Computed values

[r2SCAN+rVV10] Al3Y3La3LiSe14(001) surface (space group P1): surface energy σ = 0.66 J/m2
[r²SCAN] tungsten triboride(10-10) surface (space group P-3m1): surface energy σ = 3.17 J/m2
[r2SCAN+rVV10] PtSrH3(11-2) surface (space group C2/c): surface energy σ = 0.65 J/m2
[r2SCAN+rVV10] K2Ge2Se3(10-1) surface (space group C2/m): surface energy σ = 0.30 J/m2
[r2SCAN+rVV10] AuCuBaO4(10-1) surface (space group C2/m): surface energy σ = 0.48 J/m2
[r2SCAN+D4] GeClF(301) surface (space group Pnma): surface energy σ = 0.22 J/m2
[r²SCAN] cubic indium germanate(111) surface (remark: may be polar): surface energy σ = 1.65 J/m2
[r²SCAN] Ta2N (space group P42/mnm), (301) surface: surface energy σ = 2.77 J/m2